OSG network (SiCOH) of composition Si30C10O55H30 with a third as many CH3 groups as silicon atoms, one HCl molecule, lowest-energy solute site in one amorphous cell, centred 2.58 Å from the nearest atom of the solute-free host, minimum solute–host separation r(H–O) = 1.78 Å
functional: r2SCAN on r2SCAN+rVV10 geometries
remark: not checked against measurements; the glass is a bond-switching model
insertion energy (from the gas phase, negative when bound): -0.24 eV

TaN (tantalum mononitride) in P-6m2, oxygen trapped by the nitrogen vacancy, O adjacent to 6 Ta and 8 N, including the cost of creating the N vacancy, relative to gas-phase O2 and pure nitrogen
functional: RPBE on rescaled r2SCAN geometries
remark: not checked against measurements
solution energy without ZPE correction: -0.59 eV
dissolution energy with r2SCAN zero-point correction: -0.55 eV

MoP (molybdenum phosphide) in P-6m2, substitutional Al impurity at the P site
functional: PBEsol on r2SCAN geometries
remark: not checked against measurements
Al impurity formation energy, referenced to bulk Al and bulk P: 1.83 eV

silicon (amorphous, hydrogenated, 10 at.% H, cell formula H12Si108), one NO molecule, lowest-energy solute site in one amorphous cell, centred 2.74 Å from the nearest atom of the solute-free host, minimum solute–host separation r(O–H) = 2.59 Å
functional: PBE0-D3(BJ) on r2SCAN+rVV10 geometries
remark: not checked against measurements; a learned potential made the glass; the search can miss sites where the gas takes an electron or reacts; for the intact gas, which may also react with the glass
insertion energy (from the gas phase, negative when bound): -0.30 eV